Li2Ga2S3Se (C2) was studied in PBEsol, where its heat of formation equals -1.01 eV per atom.

C3Nb2Ta (Immm) was studied in r2SCAN, where its heat of formation equals -0.72 eV per atom.